Simulation summary

AlOs (Pm3̄m, no. 221), Ag solute, rich limits set by the pure elements or spontaneous vacancies, ignoring other compounds by r2SCAN (remark: this method missed its lab check; this route is in doubt) → Q (V_Os mechanism, equilibrium, Os-rich, from the most stable site) 4.26 eV, equilibrium activation energy for diffusion by the Al vacancy mechanism, relative to its most stable site (Os-rich limit) 7.16 eV, equilibrium activation energy for diffusion by the Os vacancy mechanism, relative to its most stable site (Al-rich limit) 3.38 eV, Q (V_Al mechanism, equilibrium, Al-rich, from the most stable site) 9.81 eV